an independent-particle absorption spectrum (r2SCAN, shifted to HSE06's gap) predicts that gallium monoselenide (P-3m1, No. 164) has a theoretical blueshift of the optical absorption onset from the electronic band gap of 0.27 eV, an optical anisotropy Δn (589 nm) of 0.068 and a n at 589 nm of 2.97. When GaSe (phase not stated) is measured, the size of the birefringence is 0.35 (single crystal, approximate) and the refractive index is 3 (at 514 nm, coarsely rounded value).
vdW-DF-cx predicts that dithallium sulfide (P-3m1, No. 164) has a magnetic moment of 0.00 μB/atom.
r2SCAN predicts that Zr3Zn3N (Fd-3m, No. 227) has a ΔEf of -0.85 eV per atom.
r2SCAN+rVV10 gives LiBaTe2 (P4/nmm) a compression modulus of 32 GPa.